{"compound": "F-terminated α-Al₂O₃(0001) (15.3 F/nm²)", "system": "reaction Al(Me2amd)2* + F* + H(Me2amd)(g) → Al(Me2amd)3* + HF(g) (Me2amd = N,N'-dimethylacetamidinate) at a top Al atom (originally bonded to 3 O and 3 F), surface area of 1.37 nm² per cell", "method": "ωB97M-V//r²SCAN+rVV10", "remark": "not checked against measurements; a state may be metastable", "reaction energy of ligand uptake [eV]": 2.04}